DFT-r2SCAN gives PtAuIn3 (P2/m) a cell volume per atom of 21.3 Å³ per atom. PET-OMat-S (machine-learned potential) gives Mg2Co2Ga3 (C2/m) (+2% biaxial strain in the (001) plane, other dimensions held) an E(ε) − E(0) of 6.298 meV per atom and a mean in-plane stress (negative in compression) of 2.997 GPa. MACE-MPA-0 (machine-learned potential) gives Ni3Cu2Ga (Cmmm) a G_VRH of 67.61 GPa, a Hill-averaged Young's modulus of 177.8 GPa, an isotropic Poisson ratio (VRH) of 0.314, a polycrystalline P-wave velocity of 5.315 km s⁻¹, a polycrystalline shear wave velocity of 2.765 km s⁻¹ and a θD from the mean sound velocity of 406.1 K. HSE12s gives In2BiSb (P21/m) (+1.5% biaxial strain in the (100) plane) a calculated bandgap of 0.00 eV. DFT-PBEsol predicts that MnNi5Ag6 (Immm) has a bulk modulus B0 of 153 GPa. DFT-r2SCAN gives Mo3Si4C7 (R3m) a formation energy from the elements of 0.06 eV/atom. BEEF-vdW predicts that AlGeTe3 (P2_1/m) has a calculated bandgap of 0.00 eV. SOGGA predicts that Cd3STe2 (Imm2) (-3% biaxial strain in the (001) plane) has a calculated direct band gap of 0.454 eV.